1. NiAl (Pm-3m), in shear on (112) along [11-1], other stresses relaxed: RPBE (remark: past the first instability in r2SCAN) shear stress based on instantaneous area at a shear strain γ of 35% 13.4 GPa
2. Fe (Im-3m), in shear on (123) along [-1-11], other stresses relaxed: DFT (r2SCAN) (remark: functionals differ widely for this metal) shear stress based on instantaneous area at a shear strain γ of 1.4% 0.68 GPa, shear stress based on instantaneous area at a shear strain γ of 3.5% 1.62 GPa, shear stress based on instantaneous area at a shear strain γ of 7% 2.61 GPa, shear stress based on instantaneous area at a shear strain γ of 10.5% 3.35 GPa, shear stress based on instantaneous area at a shear strain γ of 14% 4.14 GPa, shear stress based on instantaneous area at a shear strain γ of 17.5% 4.59 GPa